First-principles data

| Compound | Space group | Case | Method | Remark | Isotropic ⁹¹Zr hyperfine coupling a [MHz] |
|---|---|---|---|---|---|
| monoclinic ZrO2 | P21/c | Cl on O's site next to a vacancy of O, charge 0, spin 1/2, on the O site with 3 Zr at a mean 2.09 Å and the O site with 3 Zr at a mean 2.09 Å, about C1 symmetry, nucleus: Zr with 6 O at 2.03 to 2.32 Å and 1 Cl at 2.47 Å, 4.59 Å from the atom with the most spin | DD-PBE0 on HSE06 geometries | hardly checked against measurements for such a metal; much of the isotropic part may be the PAW potential's error; the isotropic part is numerically unsure by about 3 MHz; the orbital term is left out, and may be large; the isotropic part lacks core polarization | -5.49 |